Simulation summary

With TASK, we obtain for aluminum substituted for indium near the interface of amorphous Al2O3 with the (001) face of bixbyite In2O3 (1.1 Å into the bixbyite In2O3 from interface 1) (remark: one site in one model; shallow levels aren't counted) a q_stable (EF = E_VBM of bixbyite In2O3) of 1 e and an energetically favored defect charge for a Fermi energy at the bottom of the bixbyite In2O3 conduction band of 0.00 e.